gaseous Sn(MeCp)2⁺ (doublet, rearranged, cation of: bis(methylcyclopentadienyl)tin) was studied in ωB97X-D3(BJ), where its shortest Sn–C distance equals 2.417 Å.